DFT results

| crystal | symmetry | method | lowest zone-center optical phonon frequency (negative if imaginary) [cm⁻¹] |
|---|---|---|---|
| Li2MgAg4Zn | R-3m | PBE | 52.83 |
| TiVMnCo | P4mm | PBE | 162.7 |
| Ba2PbAs2 | Cmc21 | PBEsol | 39.99 |
| TaNb2CN2 | Immm | LDA | 61.84 |
| Sc2AlN3 | C2/m | PBEsol | 166.2 |
| Sn2GeSeTe2 | P3m1 | PBEsol | 51.37 |
| NiCu4 | R-3m | MACE-MPA-0 (machine-learned potential) | 67.26 |
| CaMgGe | F-43m | r²SCAN | 207.4 |
| YSc3InN5 | Imm2 | PET-OMAD-S (machine-learned potential) | 103.8 |
| CoCuAl | F-43m | PBEsol | 215.5 |
| CoAgAs2 | P-3m1 | PBE | 64.60 |
| Co5Ge2Si3 | C2/m | PET-OMat-S (machine-learned potential) | 78.99 |
| Ti2NbN3 | Immm | MACE-MPA-0 (machine-learned potential) | 109.4 |
| In5As4Sb | I-4m2 | PBEsol | 37.38 |
| PtPdGeSi | Pmc2_1 | PBEsol | 49.55 |
| CoCu | Pmmn | PBEsol | 137.4 |